DFT results

Task: estimate the r2SCAN meta-GGA result for tetragonal La₂NiPd₃Al₄ [P4̄m2].
Answer: La 5d orbital occupancy per atom 2.1, centroid of the occupied La 5d PDOS (EF = 0) -2.38 eV, La 4f orbital occupancy per atom 0.2, centroid of the occupied La 4f PDOS (EF = 0) -1.89 eV, Ni 3d orbital occupancy per atom 8.9 and centroid of the occupied Ni 3d PDOS (EF = 0) -1.78 eV

Task: estimate the r2SCAN+rVV10 result for monoclinic Y₆SbTe₃S₂ [C2/m].
Answer: shortest Y–S distance 2.77 Å, shortest Y–Sb distance 2.96 Å and shortest Y–Te distance 3.03 Å